When GeSi$_{3}$ (space group P$\bar{4}$m2, #115) (under biaxial strain of +2% in the (100) plane, other dimensions fixed) is calculated with PET-MAD-S 1.6 (machine-learned potential), the strain energy per atom is 10.14 meV/atom and the average in-plane stress (tensile positive) is 3.756 GPa. When P$_{4}$S$_{5}$ (space group P2$_{1}$/m, #11) (under uniaxial strain of -0.75% in the [001] direction) is calculated with PET-OMAD-S+D3(BJ) (machine-learned potential), the strain energy per atom is 0.075 meV/atom and the uniaxial stress (+ tensile, − compressive) is -0.144 GPa.